DFT results

With GGA-PBE, we obtain for Se (#51) a density of states within about 0.4 eV of the Fermi level of 0.546 states/eV per atom.